Computed values

[HSE06] diamond-cubic Ge (No. 227), W at a substitutional site, at the measured lattice, charge 0, spin 1, about Td symmetry, nucleus: W with 4 Ge at 2.48 Å, part of the defect and with the most spin (remark: transition-metal guests' couplings missed their lab check; much of the isotropic part may be the PAW potential's error; the PAW potential made test molecules' isotropic parts too large; the orbital term is left out, and may be large; the isotropic part lacks core polarization; in a test radical the isotropic part was over 25% off the all-electron value): isotropic ¹⁸³W hyperfine coupling a = -39.2 MHz
[HSE06+rVV10 on r²SCAN+rVV10 geometries] Nb single atom + V_S(top) in free-standing 1T-SnS2 monolayer (remark: not checked against measurements; may not be converged): barrier to pass through the sheet from its deepest site = 2.85 eV